DFT results

At the DFT (PBE) level, NbBeSi (P4/nmm) shows a calculated electronic band gap of 0.00 eV.

According to r2SCAN+U, Mn2Fe3Ti3O12 (P1) has an energy relative to the most stable decomposition products of 21 meV atom⁻¹.

According to DFT (PBEsol), KCu6As3 (Cm) has a ΔHf of -0.10 eV atom⁻¹.

At the r2SCAN+rVV10 with independent particles and HSE06's gap, where absorption reaches 1 per μm level, NbCl5 (P-1) (gap: HSE06, wavelength: 589, thickness: 500) (remark: by direct transitions alone, 0.14 eV above the indirect gap) shows a photon energy at which the absorption coefficient reaches 1 μm⁻¹ of 3.49 eV.

At the rev-vdW-DF2 level, K5Ag2Se2Cl3 (P-3m1) shows a magnetic moment per atom of 0.00 μ_B/atom.

At the DFT (PBE) level, ScTi4Si3 (Cmcm) shows a ΔHf of -0.77 eV atom⁻¹.

According to r2SCAN meta-GGA, BaLaAlO4 (P4/mmm) has a magnetic moment per atom of 0.00 μ_B/atom.

According to HSE06 hybrid DFT, delafossite AgScO2 (R-3m) has a calculated direct band gap of 4.15 eV.

According to DFT (PBE), Ta5As4 (I4/m) has an incompressibility of 127 GPa.

At the r2SCAN+rVV10 level, NaNi4Sn2 (I4/mcm) shows a theoretical density of 7.42 g/cm3, an energy relative to the most stable decomposition products of 69 meV atom⁻¹, a cohesive energy of 4.08 eV atom⁻¹ and a total DOS at the Fermi energy of 0.56 per eV per atom.

At the r2SCAN+U level, Li3Cr2O5 (C2/m) (remark: the magnetic order is undecided) shows a magnetic moment per atom of 0.50 μ_B/atom.

At the r2SCAN+rVV10 level, GeBrCl (R-3) shows an atomic volume of 35.0 Å³/atom.

According to r2SCAN+rVV10, SrTiF6 (R-3) has a theoretical density of 3.46 g/cm3, an energy relative to the most stable decomposition products of 33 meV atom⁻¹ and a cohesive energy of 5.46 eV atom⁻¹.

At the r2SCAN+rVV10 level, Rb2Fe3Te4 (P2) shows a magnetic moment per atom of 0.00 μ_B/atom.

At the r2SCAN+rVV10 level, NaZn4Sb3 (R-3m) shows a theoretical density of 5.60 g/cm3, an energy relative to the most stable decomposition products of 33 meV atom⁻¹, a cohesive energy of 2.18 eV atom⁻¹ and a total DOS at the Fermi energy of 0.12 per eV per atom.

At the r2SCAN+rVV10 level, K2Na3Te3 (I4/m) shows an atomic volume of 31.6 Å³/atom.